Simulation summary

When rhombohedral BaPbOS in R3m (+2% uniaxial strain along [0001], other dimensions held) is calculated with RPBE, the E_strained − E_unstrained is 2.055 meV atom⁻¹ and the uniaxial stress σ (positive in tension) is 1.212 GPa.

We ran PBE+D3(BJ) on trigonal TaTiS3Te in P3m1 and found that its cell volume per atom is 20.1 Å^3/atom.

When rhombohedral CdZnO2 in R3m (+3% biaxial strain in the (10-10) plane, other dimensions held) is calculated with PET-MAD-S 1.6 (machine-learned potential), the E_strained − E_unstrained is 20.98 meV atom⁻¹ and the avg. in-plane stress (+ = tension) is 7.543 GPa.

We ran AM05 on monoclinic ScAgI4 in P2/m and found that its computed energy gap is 0.79 eV.

When tetragonal TmMn2B2C in I4/mmm is calculated with SevenNet-l3i5 (machine-learned potential) (remark: doubtful: it relaxed to a cell whose proportions differ from the given one's by over 8%), the cell volume per atom is 11.0 Å^3/atom.

We ran optB88-vdW on PtNiTe2 in R3m (+2.25% biaxial strain in the (0001) plane, other dimensions held) and found that its DOS within ~0.2 eV of E_F is 0.568 states/eV per atom, its mean carrier speed at the Fermi energy is 6.071 10⁵ m/s, its E_strained − E_unstrained is 12.35 meV atom⁻¹ and its avg. in-plane stress (+ = tension) is 3.886 GPa.

Measurements on Ti (hcp, P63/mmc) find a bulk modulus of 108 GPa. We ran PBE on fcc Ti and found that its bulk modulus K is 108 GPa.

When hexagonal TiSiC2 in P63mc is calculated with rev-vdW-DF2, the formation energy per atom is -0.13 eV/atom.